Calculated properties

Within HSE06, PuHCl$_6$ (C2/c, monoclinic) is found to have a theoretical electronic band gap of 2.06 eV.
Within r2SCAN, Sr$_4$GaP (Cmmm, orthorhombic) is found to have a theoretical electronic band gap of 0.00 eV.